Computed values

At the DD-PBE0 level, substitutional F at the O site in amorphous InGaZnO4 (at an O site originally bonded to Ga at 1.84 Å, Ga at 1.88 Å, Zn at 2.03 Å) (remark: a learned potential made the glass; not checked against measurements; one site in one model; includes a lasting rearrangement of the glass) shows a transition level ε(+/-) measured down from the CBM of -0.73 eV.
At the transition-state theory with Eckart tunneling on ωB97M-V//ωB97X-D3(BJ) level, the gas-phase formation of W(C2H5)F5 and Al(C2H5)2F from WF6 and Al(C2H5)3 via ligand exchange (remark: not checked against measurements) shows a log₁₀ reaction probability per collision (100 °C, high-pressure limit) of -9.2, a log₁₀ reaction probability per collision (200 °C, high-pressure limit) of -8.5, a log₁₀ reaction probability per collision (300 °C, high-pressure limit) of -8.0 and a log₁₀ reaction probability per collision (400 °C, high-pressure limit) of -7.6.
At the HSE06 ΔSCF on r2SCAN+rVV10 geometries level, a C atom (in C2H7HfO3; bonded to 3 H and O; one of 2 alike) of the adsorbed product of the step O-Hf(OMe)3* + H2O → O-Hf(OH)(OMe)2* + MeOH (earlier: Hf(OMe)4 monomer binds at O-H and loses OMe as MeOH) on hydroxylated monoclinic HfO2(-111), with 2.3 terminal OH and 2.3 bridging OH per nm² (coverage 0.76 per nm²) (remark: its lab check passed, but had no case like this; the product may have lower forms) shows a C 1s binding energy (referenced to the vacuum level of the adsorbate-free surface, calibrated to one measured line) of 291.30 eV.
At the HSE06 on r2SCAN+rVV10 geometries level, the P21/c monoclinic phase of Hf0.5Zr0.5O2 with Ce dopants occupying 6.25% of cation sites (clamped to the polar phase's (001) plane at 0% biaxial strain, in its own lowest orientation, one quasi-random Hf15Zr15Ce2O64 cell) (remark: not checked against measurements) shows a calculated band gap (counting any defect levels) of 4.17 eV.
At the ωB97M-V//ωB97X-D3(BJ) level, the gas-phase dissociative ionization e⁻ + AlH(NMe2) → Al(NMe2)⁺ + H + 2 e⁻ (remark: not checked against measurements) shows a reaction threshold energy from thermochemistry at 0 K of 9.32 eV.
According to DD-PBE0 on HSE06 geometries, an Al-for-Sn substitution (AlSn) in tetragonal rutile SnO2 (charge 0, spin 1/2, about C2v symmetry, nucleus: Sn with 6 O at 2.06 to 2.09 Å, 4.86 Å from the atom with the most spin, mean of 4 alike) has an integrated spin magnetization in the atom's Voronoi volume of 0.000 electrons.
At the r2SCAN+rVV10 on rescaled rev-vdW-DF2 geometries level, N at a subsurface interstitial site of Si-terminated IrSi(011) (axes b < a < c, 1.3 N atoms/nm², most stable site up to 2.15 Å deep) (remark: the same calculation in rev-vdW-DF2 missed its lab check on pure metals) shows an E_abs(N) vs. NH3(g) − 3/2 H2(g) (exothermic if < 0) of 2.89 eV and an E_rel with respect to N_ads of 1.24 eV.
At the transition-state theory on rev-vdW-DF2//r2SCAN+rVV10 level, the etch step (*O)2Si(OH)2 + H2O(g) + NH3(g) → (*O)Si(OH)3 + *OH + NH3(g) (H2O breaking the Si-O back bond, with NH3 as the proton's relay) on SiO2(0001) (α-quartz, 9.7 geminal SiOH/nm²) (1.44 nm² cell) (remark: r2SCAN+rVV10 missed its lab check on barriers; the products lie above the transition state) shows a log base 10 of the per-second reaction rate constant of the adsorbed species at 25 °C of -10.9, a log base 10 of the per-second reaction rate constant of the adsorbed species at 250 °C of -1.4 and a log base 10 of the per-second reaction rate constant of the adsorbed species at 600 °C of 3.7.
According to r2SCAN with half a core hole, an O atom (neighbours In at 2.03 Å (which has 4 O), In at 2.12 Å (5 O), In at 2.25 Å (5 O), In at 2.30 Å (6 O); 1.85 Å from the defect) at an O vacancy (charge +2; the missing O was bonded to 2 In and 1 Zn; nearest metals In at 2.3 Å, In at 2.4 Å, Zn at 2.8 Å, In at 2.8 Å and In at 3.1 Å) in amorphous In-Ga-Zn-O (In:Ga:Zn = 2:1:2) (remark: such values missed their lab check; a learned potential made the glass) has an O K-edge absorption onset shift relative to the same atom without the defect of 0.18 eV and an O K-edge absorption centroid shift relative to the same atom without the defect of 0.04 eV.
According to PBE0-D3(BJ)//ωB97X-D3(BJ), the gas-phase dissociative ionization e⁻ + HfCl4(OMe2) → HfCl4⁺ + Me2O + 2 e⁻ (remark: not checked against measurements) has a reaction threshold energy from thermochemistry at 0 K of 11.92 eV.
At the PBE0-D3(BJ)//ωB97X-D3(BJ) level, the gas-phase dissociation WO2(NMe2) → WO(NMe2) + O (remark: not checked against measurements) shows an energy required to break the bond at T = 0 K of 7.35 eV.
According to transition-state theory on optB88-vdW//r2SCAN+rVV10, the reaction NH2* + HCOOH → O2CH* + NH3 on a-Si3N4 with 4.3 NH2/nm² and 4.3 NH/nm² (1.16 nm² cell, gas at 10 Pa) (remark: r2SCAN+rVV10 missed its lab check on sticking probabilities; its edge-sharing tetrahedra may be unusually reactive; one patch of a glass that a learned potential made; the slab has a lower form) has a log10 of the net rate per site in s⁻¹ at 150 °C, for this reaction in the absence of competing ones of 1.1, a log10 of the net rate per site in s⁻¹ at 250 °C, for this reaction in the absence of competing ones of 1.0, a log10 of the net rate per site in s⁻¹ at 350 °C, for this reaction in the absence of competing ones of 0.9 and a log10 of the net rate per site in s⁻¹ at 450 °C, for this reaction in the absence of competing ones of 0.8.
At the HSE06 ΔSCF on r2SCAN+rVV10 geometries level, a surface Al atom (bonded to 3 O, and to C and Zn of the adsorbate; 0.3 Å above the adsorbate-free surface's top heavy atom) beside intact adsorbed ZnEt2 on bare (0001) surface of α-Al2O3 (coverage 0.73 per nm²) (remark: its lab check passed, but had no case like this; its calibration, in a metal, may not carry over; at best metastable, as a reacted form is lower) shows an Al 2p3/2 binding energy (referenced to the vacuum level of the adsorbate-free surface, calibrated to one measured line) of 78.77 eV.
At the HISS + transition-state theory with a kT/h prefactor level, a regular N atom near the interface of nitrided SiO2 on the polar faces of 4H-SiC (1.1 Å into the amorphous SiO2 from interface 1, the Si face, (0001), of 4H-SiC against nitrided SiO2, total charge +1, reaction: H in a bond of the channel → H on the interface's N) (remark: one path at one site in one model; the products have a lower arrangement; not checked against measurements) shows a log10(k_reverse [s⁻¹]) at 125 °C, incl. ZPE of -2.6 and a log10(k_reverse [s⁻¹]) at 400 °C, incl. ZPE of 4.0.
According to PBE0-D3(BJ), the gas-phase reaction BCl2I → BClI + Cl has a d(B-Cl) to the leaving ligand in the reactant of 1.735 Å, a total Wiberg-Mayer bond index to the leaving ligand of 1.23, an inverse compliance constant of the breaking bond of 360 N/m, a q_Bader(leaving ligand) in the reactant of -0.69 e and an electronic dissociation energy to frozen fragments of 492 kJ mol⁻¹.
At the r2SCAN level, an In atom (neighbours O at 2.12, 2.15, 2.16, 2.21 and 2.31 Å; H at 1.88 Å; nearest metal In at 3.02 Å; 1.88 Å from the defect) at an O vacancy holding two H (charge 0; as two H on metals; the missing O was bonded to 3 In and 1 Zn; nearest metals In at 1.9 Å, In at 2.5 Å, In at 2.5 Å, Zn at 2.6 Å and In at 3.6 Å) in amorphous In-Ga-Zn-O (In:Ga:Zn = 5:1:3) (remark: not checked against measurements; a learned potential made the glass; with the core hole its sign may differ) shows an initial-state indium 1s core-electron binding energy minus its mean value in the film without defects of -0.45 eV and an initial-state In 1s core-level binding energy shift relative to the same atom in the defect-free structure of -0.05 eV.
At the ωB97M-V//ωB97X-D3(BJ) level, the gas-phase dissociation Ir(CO)(CNMe)⁺ → Ir(CO) + CNMe⁺ (CNMe: methyl isocyanide) (remark: not checked against measurements; a ground state's spin is unsure; the ion may have a lower form) shows a ΔE of dissociation at 0 K of 6.19 eV.
According to HSE06 on r2SCAN geometries, an O atom (bonded to 3 Ga; 2.98 Å from the defect) at an O vacancy (charge 0; the missing O was bonded to 3 Ga; nearest metals Ga at 1.6 Å, Ga at 1.6 Å, Ga at 3.0 Å, Ga at 3.1 Å and Ga at 3.8 Å) in amorphous Ga2O3 (remark: such values missed their lab check; a learned potential made the glass) has a ¹⁷O NMR quadrupolar coupling parameter C_Q of 6.61 MHz.
At the LAK on r2SCAN geometries level, an O atom (bonded to 3 Ga and 1 Zn; to 3 Ga without the defect; 3.33 Å from the defect) at an O vacancy holding one H (charge -1; as H on metal; the missing O was bonded to 3 Ga; nearest metals Ga at 1.8 Å, Ga at 1.9 Å, Ga at 2.3 Å, Zn at 3.1 Å and Zn at 3.2 Å) in amorphous oxide of Ga and Zn in the atomic ratio 1:1 (remark: such values missed their lab check; a learned potential made the glass; metals trap two of the electrons, and in HSE06 such forms are almost never as stable as charge +1) shows a ¹⁷O NMR quadrupolar coupling parameter C_Q of -2.44 MHz.
According to binary-encounter-Bethe (BEB) theory on Hartree-Fock orbitals with an ωB97M-V threshold, gaseous SnMe3(acac) (name: (acetylacetonato)trimethyltin) (remark: not checked against measurements) has a maximum total electron-impact ionization cross section of 26.3 Å² and an electron energy at the ionization cross section maximum of 76 eV.
At the r2SCAN molecular dynamics level, one impact of a neutral 15 eV Ar atom on F-terminated Si(100)-(2×1) (one F per dimer atom) (incident along the normal, aimed at a point 0.1 Å from the highest Si atom, on a line that passes 0.59 Å from F 1.5 Å above the top and 0.10 Å from Si at the top, slab at 0 K) (remark: not checked against measurements; one trajectory, not a mean) shows a number of the slab's bonds left broken (between the atoms that remain, after relaxing) of 2 and a number of new bonds in the slab (between the atoms that remain, after relaxing) of 2.
According to PBEsol, Al/Sb-substituted TiO2 with the α-PbO2 crystal structure (1 Ti-site Al and 1 Ti-site Sb per 8 f.u.) (lowest arrangement found, stress-free) (remark: the same calculation in r2SCAN+rVV10 missed its lab check; these methods wrongly put other TiO2 phases below rutile; the α-PbO2-type cell's phonons weren't tested) has a relative phase energy E − E(rutile) of -3.2 meV per formula unit.
According to r2SCAN+rVV10, adsorbed HCl on clean GaN(10-10) (coverage 1.01 per nm², reacted: split into Cl (on Ga) and H (on N), 1 Cl-H bond opened) has a shortest Cl(adsorbate)-Ga(surface) bond length of 2.17 Å and a shortest H(adsorbate)-N(surface) bond length of 1.02 Å.
At the HSE06 level, La- and F-doped o-HfO2 (Pca2₁), La on 3.12% of cation sites and F on 1.56% of anion sites (stress-free, one quasi-random Hf31LaO63F cell) (remark: not checked against measurements) shows a calculated band gap (counting any defect levels) of 6.03 eV.